Calculated properties

crystal; space group; system; functional; remark; result
O interstitial in an amorphous In-Zn mixed oxide (In:Zn = 1:2 by moles of metal); -; per-site values, averaged; DFT-r2SCAN; "a learned potential made the glass; not checked against measurements, and a related check on crystals missed"; E(2-/0) - E_VBM 0.44 eV
a vacancy of S in free-standing monolayer 1T-ZrS2; -; -; dielectric-dependent range-separated hybrid r2SCAN; "a shallow level, mostly set by the cell's size; depends on the cell's size; such values missed their lab check"; "E(+/2+) - E_VBM 1.90 eV; E_CBM - E(+/2+) 0.96 eV; absolute (+2/+1) transition level (vacuum level = 0) -5.61 eV; E(0/+) - E_VBM 2.21 eV; E_CBM - E(0/+) 0.65 eV; absolute (+1/0) transition level (vacuum level = 0) -5.29 eV"
Zn_Mo point defect in suspended monolayer 2H-MoS2; -; -; DFT-HSE06; such values missed their lab check; "E(0/+) - E_VBM 0.26 eV; E_CBM - E(0/+) 1.97 eV; absolute (+1/0) transition level (vacuum level = 0) -6.12 eV; E(-/0) - E_VBM 1.15 eV; E_CBM - E(-/0) 1.07 eV; absolute (0/-1) transition level (vacuum level = 0) -5.23 eV"
ZnInGaO4; R3m; Nb on In's site; DFT-HSE06; "less sure for a partly filled d or f shell; the host's gap may be too narrow"; "E(+/2+) - E_VBM 2.82 eV; E_CBM - E(+/2+) 0.22 eV"
α-aluminum oxide; -; point defect Ni_i; G0W0 from r2SCAN + r2SCAN relaxation energies; "a lower state may be missing; less sure for a partly filled d or f shell; the host's gap may be too narrow; not converged with the cell's size; not checked against measurements"; "E(0/+) - E_VBM 6.84 eV; E(2-/0) - E_VBM 8.38 eV"
C; Fd-3m; Co on C's site, in its lowest form at each charge; DD-r2SCAN; -; "E(0/+) - E_VBM 2.00 eV; pressure dependence of the (+1/0) level above E_V, d(E_T − E_V)/dP 4 meV/GPa; ∂(E_CBM − ε(+1/0))/∂P 2 meV/GPa"
beta-silicon nitride; P63/m; point defect Cr_Si, most favourable atomic arrangement for each defect charge; DFT-HSE06; not checked against measurements; "E(2-/-) - E_VBM 4.18 eV; pressure dependence of the (-1/-2) level above E_V, d(E_T − E_V)/dP 24 meV/GPa; ∂(E_CBM − ε(-1/-2))/∂P -10 meV/GPa"
cassiterite (stannic oxide); -; point defect Ca_Sn; DFT-HSE06; "the carriers may be the host's own; a charge may not be stable; the host's gap may be too narrow"; "E(0/+) - E_VBM 0.61 eV; E_CBM - E(0/+) 2.25 eV"
CuAu-ordered GaAlAs2; P-4m2; Ru on Al's site, an ordered alloy; DFT-HSE06; less sure for a partly filled d or f shell; "E(0/+) - E_VBM 0.81 eV; E_CBM - E(0/+) 1.03 eV; E(-/0) - E_VBM 1.28 eV; E_CBM - E(-/0) 0.56 eV"
monoclinic arsenic selenide; P21/c; point defect Sn_Se, occupying 4e with 2 As neighbours at an average 2.41 Å; DFT-HSE06; -; "E(0/2+) - E_VBM 0.77 eV; E_CBM - E(0/2+) 1.29 eV"
gallium interstitial in amorphous AlN; -; energetically preferred site of each cell, arithmetic mean over cells; DFT-r2SCAN; "not checked against measurements; a learned potential made the glass; charge or spin leaves the guest in some cells"; E(0/+) - E_VBM 2.19 eV
aluminum nitride (AlN); -; Ga_Al-V_N, most favourable atomic arrangement for each defect charge; DFT-r2SCAN; not checked against measurements; "E(0/+) - E_VBM 3.43 eV; pressure dependence of the (+1/0) level above E_V, d(E_T − E_V)/dP 0 meV/GPa; ∂(E_CBM − ε(+1/0))/∂P 42 meV/GPa"